trigonal NbSi3C4 [No. 156] was studied in r²SCAN+SOC, where its density of states N(E) averaged over approximately EF ± 0.2 eV equals 0.296 states/eV per atom.
Ca4AuCu [I422] (-2% biaxial strain in the (001) plane) was studied in LDA, where its density of states N(E) averaged over approximately EF ± 0.2 eV equals 0.740 states/eV per atom.